Calculated properties

Formula & Space group & System & experimental value & Method & Remark & WF [eV] \\
\hline
LaB12 & Fm-3m, #225 & (001) slab, t_film = 11.4 Å & - & PBE+rVV10L & - & 4.85 \\
Zr2Si & I4/mcm & (100) surface, 13.1 Å film & - & PBEsol & - & 2.93 \\
CoRuSi2 & P21, #4 & (100) slab, t_film = 4.6 Å & - & PBEsol & - & 4.68 \\
Ni2KSe2 & I4/mmm, #139 & (101) slab, t_film = 7.4 Å & - & LDA & - & 3.84 \\
orthorhombic NiGe & - & (010) slab, t_film = 6.9 Å & - & LDA & - & 4.58 \\
Ti5CN4 & Immm, #71 & (010) slab, t_film = 4.3 Å & - & PBE & - & 2.74 \\
PtFe3 & - & film with its surfaces parallel to the (111) planes, approximately 11 Å thick, with Ru on the outermost Fe sites & - & PBEsol & - & 5.35 \\
AgBa2Sb & Fm-3m, #225 & (110) slab, t_film = 5.8 Å & - & PBEsol & doubtful & 2.64 \\
SnHfS2Se2 & Pm, #6 & 2D sheet, layer count 1 & - & HSE06 & doubtful & 6.17 \\
CuO & P42/mmc & (101) surface, 10.3 Å film & CuO (C2/c): work function 5.34 eV (photoemission) & RPBE & - & 5.26 \\
BiInPCl & R3m, #160 & 2D sheet, layer count 1 & - & r2SCAN+D3(BJ) & doubtful & 5.13 \\
AgCa & Cmcm, #63 & (100) slab, t_film = 8.2 Å & - & r2SCAN+rVV10 & - & 2.96 \\
CrW2NbP2 & P4mm, #99 & (110) slab, t_film = 9.0 Å & - & PBE+rVV10L & doubtful & 4.76 \\
AuCu3-type In3Sc & - & (111) slab, t_film = 12.9 Å & - & LDA & - & 4.32 \\
Cu3Co & C2/c, #15 & (001) slab, t_film = 7.0 Å & - & PBEsol & - & 4.72 \\
GeSSe & P2/m, #10 & 2D sheet, 4-layer stack & - & PBE+D3 & - & 5.48 \\
PtS-type PtO & - & (101) slab, t_film = 5.3 Å & - & PBEsol & doubtful & 5.59 \\
SnPb4Se5 & R-3m, #166 & (11-20) slab, t_film = 6.4 Å & - & r²SCAN & - & 4.06 \\
WMoC & P3m1 & (11-20) surface, 4.6 Å film & - & PBE & - & 4.00 \\
FeSi-type CoSi & - & (001) slab, t_film = 6.6 Å & CoSi (P213): work function 4.87 eV (polycrystal) & PBE & - & 4.49 \\
CuCoTe4 & P21/c, #14 & (001) slab, t_film = 12.7 Å & - & PBE & - & 4.57 \\
3R-CaSi2 & - & (10-11) slab, t_film = 19.4 Å & - & revPBE & - & 3.66 \\
HfZrTaSe6 & Cm & sheet, 1 layer & - & PBE+D3(BJ) & - & 4.93 \\
ZnPd & - & film with its surfaces parallel to the (101) planes, approximately 9 Å thick, with Au on the outermost Zn sites & - & PBE & - & 5.24 \\
MoTiN & I41md, #109 & (110) slab, t_film = 7.4 Å & - & PBEsol & - & 3.56 \\
Al3La & - & film with its surfaces parallel to the (0001) planes, approximately 9 Å thick, with In on the outermost Al sites & - & r2SCAN+rVV10 & - & 3.74 \\
rock-salt SnSe & - & (110) slab, t_film = 10.5 Å & SnSe (Pnma): work function 3.9 eV & PBE & - & 4.01 \\
ZrBeB & P-6m2, #187 & (11-20) slab, t_film = 8.5 Å & - & PBEsol & - & 3.83 \\
Sn4Cu3Co & P-3m1, #164 & (10-10) slab, t_film = 10.4 Å & - & PBE & - & 4.21 \\
fluorite-type CuAl2 & - & (110) slab, t_film = 8.2 Å & - & r²SCAN & - & 4.55 \\
MnP-type NiSi & Pnma & (001) surface, 8.3 Å film & NiSi (Pnma): work function 4.84 eV (approximate value) & PBEsol & - & 4.48 \\
PtSc2 & Pnma, #62 & (001) slab, t_film = 16.5 Å & - & revPBE & - & 2.94 \\